DFT results

polar orthorhombic HfO2 (space group 29) with cation-site Ba at 3.12% and compensating O vacancies on 1.56% of the O sublattice, (001) film, -2% biaxial strain, one Hf31BaO63 SQS by r2SCAN+rVV10 (remark: not checked against measurements) -> a-axis lattice parameter 5.148 Å, b lattice parameter 4.919 Å, c-axis lattice constant 5.138 Å
a-InGaZnO (In:Ga:Zn = 4:2:3), O atom (bonded to 2 In and 1 Ga at 1.81 to 2.08 Å), undefected host, quenched structure no. 1 by LAK on r2SCAN geometries (remark: such values missed their lab check; a learned potential made the glass) -> ¹⁷O quadrupolar coupling constant C_Q 4.65 MHz
polar o-ZrO2 with 6.25% of the cations replaced by Ge, (001) film, -3% biaxial strain, one Zr30Ge2O64 SQS by HSE06 on r2SCAN+rVV10 geometries (remark: not checked against measurements) -> calculated energy gap (counting any defect levels) 5.3 eV
a-Al2O3-coated a-Si3N4, Al atom (bonded to 1 O at 1.72 Å and 3 N at 1.81 to 1.94 Å; 0.8 Å into the amorphous Si3N4 from the interface) in a stack by DFT-HSE06 (remark: one small model of the interface) -> ground-state Al partial charge from intrinsic atomic orbitals 1.21 e
the gas-phase reaction Ta(CH3O)5 → Ta(CH3O)4 + CH3O by a collision-limit estimate on PBE0-D3(BJ) with Lindemann falloff (remark: not checked against measurements) -> log10 of the upper limit to the rate constant in s⁻¹ at 300 °C in 100 Pa of N2 -17.4
(0001) surface of ruthenium with a quarter monolayer of oxygen in a (2×2) array of hcp hollows, following uptake of 11.9 chlorine atoms per square nanometer, reaction 1/2 Cl2(g) → Cl(surface), 1.01 nm² supercell by r2SCAN+rVV10 (remark: this method missed its lab check; a rebuilt layer, which a real surface needn't reach) -> mean differential reaction energy over the range from zero to this coverage -1.45 eV, average ΔE of reaction over the coverage range from 7.9 per nm² to the present coverage -0.17 eV
unsupported 6-cation-layer slab model of the rutile (P42/mnm) TiO2 (101) surface, after in-plane lattice relaxation, areas referred to the as-cut slab, bare surfaces by LDA on r2SCAN+rVV10 geometries (remark: not checked against measurements; these methods wrongly put other TiO2 phases below rutile) -> ΔE vs. bulk rutile (P42/mnm) 353.3 meV per cation
gaseous Zr(C5H4Me)2Cl2, from the crystal with space group Pnma, 4 formula units per primitive cell, hypothetical packing copied from the Hf analogue by rev-vdW-DF2 -> permanent electric dipole moment (μ) 3.82 D, average Zr–Cl bond length 2.433 Å, average Zr–C bond length 2.530 Å
monoclinic HfO2 (space group P2_1/c, monoclinic), Na(Hf), spin magnetic moments of 1 and 0 μB in charge states 0 and -1, respectively, metastable in charge state -1 by r2SCAN + one-dimensional multiphonon theory with HSE06 coupling (remark: one vibration describes it poorly; the host also self-traps holes; from an extrapolated curve; near or past the s-wave limit, so it only shows fast capture; such values missed their lab check badly, and real capture can be far faster) -> σ_p (direct multiphonon, 300 K, q = -1) 1.3e-12 cm²
reaction TiCl4(g) + 1/2 [AlCl3]2(g) + 7/2 H2(g) → TiAl(s) + 7 HCl(g) by CCSD(T) with measured sublimation enthalpies and rev-vdW-DF2's formation energy of the solid -> ΔH(298 K) of reaction 7.18 eV
V_O in a-In-Ga-Zn-O (In:Ga:Zn = 1:1:4), number of atoms: 156, sample index: 2 by HSE06 + transition-state theory with r2SCAN prefactors (remark: a learned potential made the glass; not checked against measurements; corrected for the glass's own relaxation) -> log10 D_eff [cm²/s] (T = 400 °C, E_F = CBM, trapping at q = 0) -10.6
GaN(0001) with 75% of the surface Ga atoms terminated by OH and 25% by H2O, after adsorption of 5.7 HCl/nm², 1.05 nm² supercell by r2SCAN+rVV10 (remark: a rebuilt layer, which a real surface needn't reach; from a provisional projection; the polar slab has an unscreened field; the starting surface has a lower form) -> mean pre-modification ICOHP of the unbroken back bonds to Ga for a lifted surface N atom that binds 1 added H -5.64 eV, mean ICOHP per surviving N–Ga back bond on the modified surface (lifted surface N bonded to 1 of the added H atoms) -4.25 eV
bare W(110) surface, reaction [CH3O3S]* + HfCp(NMe2)3 → NMe2* + [CH3O3S]Hf(C5H5)(NMe2)2* (HfCp(NMe2)3 = (cyclopentadienyl)tris(dimethylamido)hafnium) at a full inhibitor layer of methanesulfonic acid (bound by MeSO3H → CH3SO3* + ½ H2; 6.1 per nm²), less one molecule per cell,, 1.48 nm² supercell, gas pressure 10 Pa by transition-state theory on optB88-vdW//r2SCAN+rVV10 (remark: not checked against measurements; a lower path may exist; from a constrained structure, not a true saddle; the final products' energy is unknown; with estimated vibrations) -> log10(r_net / s⁻¹) per site at 150 °C, competing reactions neglected -64.0, log10(r_net / s⁻¹) per site at 250 °C, competing reactions neglected -53.2, log10(r_net / s⁻¹) per site at 350 °C, competing reactions neglected -45.8
GaAs (space group F-43m), Si on As's site at the Ga core of the 90° Shockley partial, Burgers vector 1/6⟨112⟩, line along ⟨110⟩, glide plane (111), core structure: glide set, with the double-period reconstruction, one defect per 16.0 Å of line by HSE06 on r2SCAN geometries (remark: the same calculation in r2SCAN missed its lab check in Si; includes the potential of a charged line, which depends on the cell) -> segregation energy to the dislocation with E_F at VBM + 0.45 eV, sign chosen so that positive means attraction 0.60 eV, segregation energy to the dislocation with E_F at VBM + 1.19 eV, sign chosen so that positive means attraction 0.02 eV
gaseous GaMe2(dmp)⁺, doublet, cation of: (3-dimethylaminopropyl)dimethylgallium by ωB97X-D3(BJ) -> θ_max(C–Ga–N) 110 deg
formation of Rh(CO)2* and CH3C(CH2)CH3* from Rh(CH3C(CH2)CH3)(CO)2* on RhAl(110) terminated by both Al and Rh atoms by rev-vdW-DF2 (remark: this method missed its lab check) -> activation barrier relative to the adsorbed reactant 0.63 eV
unsupported MgO(110) film (NaCl structure, Fm-3m, 10 cation layers), biaxially strained by +2%, no adsorbates by r2SCAN+rVV10 (remark: not checked against measurements; the k-mesh can miss a band edge) -> mean IE of the two faces 4.97 eV, average electron affinity (EA) of the top and bottom surfaces 2.28 eV, calculated energy gap (counting any surface states) 2.7 eV
a 2-atom Ru cluster on β-Si3N4(10-10) with 4.5 NH2 and 4.5 NH per nm², lowest form found, unreacted with the surface by rev-vdW-DF2 (remark: the same calculation in r2SCAN+rVV10 missed its lab check; may include a change of the surface itself; a lower flat form between the capping groups may have been missed; rests on an intact structure that is metastable against reacting with the surface) -> E_b = [n E_adatom/slab − E_cluster/slab − (n − 1) E_slab]/n 0.90 eV, E_detach (one atom to an isolated adatom) 1.80 eV
organosilicate glass (SiCOH) with 25% of the bridging O atoms replaced by CH2 (Si32C16O48H32 supercell), reaction Si-O + HBr → Si-Br + H-O of one molecule with one Si-O bond, avg. over 3 typical bond sites by PBE0-D3(BJ) on r2SCAN+rVV10 geometries (remark: barely checked against measurements; the glass is a bond-switching model; probably about 0.2 eV too low, to judge by coupled cluster on molecules; at some sites the attacked bond doesn't fully break) -> reaction barrier measured from the free molecule and the empty glass 1.48 eV, reaction barrier measured from the molecule's most stable state beside the bond 1.44 eV
beta-Ga2O3 (space group C2/m), vacancy of Ga, on the Ga site with 4 O neighbours at a mean 1.84 Å, net spin 2 μB at charge -1 and 1 μB at charge -2, in a metastable form at charge -2 by HISS (remark: one charge is never the lowest (negative U)) -> total mass-weighted distortion ΔQ (-1/-2) 2.62 amu^½ Å, largest atomic displacement between the -1 and -2 charge states 0.21 Å
antipolar orthorhombic (Pbca) HfO2 with Si on 6.25% of the cation sites, stress-free, one quasi-random Hf30Si2O64 cell by r2SCAN+rVV10 (remark: not checked against measurements) -> relative energy with respect to the ferroelectric Pca2_1 phase 11.7 meV per formula unit
ZnO (space group P6_3mc, hexagonal), (a+c)-type threading dislocation, 1/3⟨11-23⟩(1-100) slip system, dislocation line along [0001], lowest-energy core configuration found, dipole supercell with cores 17 Å apart by DFT-r2SCAN (remark: the same calculation in HSE06 missed its lab check) -> topmost filled level over both cores, measured from the top of the bulk valence band, at a bulk gap of 1.26 eV 0.11 eV, lowest unoccupied level relative to the bulk VBM (over both cores, bulk band gap 1.26 eV) 1.19 eV
an isolated pair of neutral Sc and Kr atoms, lowest electronic state found, positive if the Kr end is positive by scalar-relativistic r2SCAN -> net electric dipole at a pair distance of 0.25 Å 0.38 D, net electric dipole at a pair distance of 0.3 Å 2.73 D, net electric dipole at a pair distance of 0.35 Å 1.60 D, net electric dipole at a pair distance of 0.4 Å 0.22 D, net electric dipole at a pair distance of 0.45 Å 0.32 D, net electric dipole at a pair distance of 0.5 Å 0.66 D
NbLiO3 (space group R3c, rhombohedral), LiNbO3-type phase, under pure shear stress on (11-20) along [1-100] by RPBE -> true (Cauchy) shear stress when sheared by 1.4% 0.65 GPa, true (Cauchy) shear stress when sheared by 3.5% 1.62 GPa, true (Cauchy) shear stress when sheared by 7% 3.20 GPa, true (Cauchy) shear stress when sheared by 10.5% 4.25 GPa, true (Cauchy) shear stress when sheared by 12.2% 4.53 GPa, true (Cauchy) shear stress when sheared by 14% 4.56 GPa
the gas-phase dissociation InMe2(vinyl) → InMe2 + C2H3 by CCSD(T)//ωB97X-D3(BJ) (remark: not checked against measurements) -> bond strength (BDE, 0 K) 3.11 eV
fluorinated α-Al2O3(0001), θ(F) = 15.3 nm⁻², ligand transfer F* + BCl3 → Cl* + BFCl2, which hands Cl to a top Al atom (originally bonded to 3 O and 3 F), 1.37 nm² supercell by ωB97M-V//r2SCAN+rVV10 (remark: not checked against measurements; a surface atom is also pulled from its site; the product has a lower form) -> reaction energy at infinite separation of both reactants and products 2.13 eV, desorption energy of the volatile product 0.47 eV
hydroxylated α-cristobalite SiO2(101) (single silanols, 4.9 OH/nm²), band of the bend of CH bonded to two C and Ru (the 2nd highest in wavenumber of 5 such; one mode per cell) at the reacting site after the step O-H* + RuCp2 → O-Ru(C5H5)* + CpH, 1.6 nm² surface cell by rev-vdW-DF2 (remark: not checked against measurements; the product may have lower forms) -> IR band intensity per simulation cell (electric field along the surface normal) 0.0 km/mol
the reaction Ti(N(CH3)2)2* + H* → Ti(N(CH3)2)* + HN(CH3)2* on Si/Ti-terminated Ti5Si3(0001) by harmonic transition-state theory on optB88-vdW//rev-vdW-DF2 (remark: the same calculation in rev-vdW-DF2 missed its lab check on barriers; the program warned about an electronic state; the saddle is only one stage's, and another may be higher; DFT didn't follow the whole path) -> 200 °C forward rate constant per site at unit coverages, log10(k/s⁻¹) -9.5, 300 °C forward rate constant per site at unit coverages, log10(k/s⁻¹) -5.4, 400 °C forward rate constant per site at unit coverages, log10(k/s⁻¹) -2.5, log10 k_b (s⁻¹ per site, unit coverages) at 300 °C 9.8
bare Co(0001) surface, reaction MoOCl4 → MoOCl3* + Cl*, surface cell area 0.84 nm² by RPBE//r2SCAN+rVV10 (remark: not checked against measurements) -> reaction energy from the separated reactants to the adsorbed products, with the surface annealed -1.71 eV
vapor-phase abstraction reaction of SiCl4 with hydrogen atoms producing SiCl3 and HCl by r2SCAN-D4//ωB97X-D3(BJ) (remark: the same calculation in ωB97M-V missed its lab check on activation energies) -> ΔH‡(298 K) relative to separated reactants on the doublet surface 47.8 kJ mol⁻¹
OSG (SiCOH) with two methyl groups per three Si atoms (modeled as Si27C18O45H54), reaction Si-CH3 + HCl → Si-Cl + CH4 of one molecule with one Si-CH3 bond, at one 1.84 Å Si–C linkage selected for a low-energy saddle point, target Si bonded to 3 O and 1 C, leaving C to 3 H and 1 Si, with Si–C–X angles of 109°, 112° and 112° by rev-vdW-DF2 on r2SCAN+rVV10 geometries (remark: the same calculation in r2SCAN+rVV10 missed its lab check on reaction energies; the glass is a bond-switching model) -> E_products − E_reactants (free molecule and empty glass as reactants, byproduct removed to the gas phase) -1.02 eV
bare Mo(110) surface, reaction MoO2(acac)2 → C10H13MoO6* + H* (by C-H scission; MoO2(acac)2 = bis(acetylacetonato)dioxomolybdenum) at a full inhibitor layer of (dimethylamino)trimethylsilane (bound by SiMe3(NMe2) → SiC5H14N* + ½ H2; 2.0 per nm²), less one molecule per cell,, 1.54 nm² supercell, gas pressure 10 Pa by transition-state theory on optB88-vdW//r2SCAN+rVV10 (remark: not checked against measurements; its electronic state is in doubt; with estimated vibrations) -> Arrhenius activation energy at 250 °C, relative to the adsorbed state 0.22 eV, decadic logarithm of the rate coefficient in s⁻¹ for reaction out of the adsorbed state at 250 °C 11.0, log10(k_rev/s⁻¹) at 250 °C 6.8, base-10 logarithm of the reactive sticking coefficient, 250 °C 0.0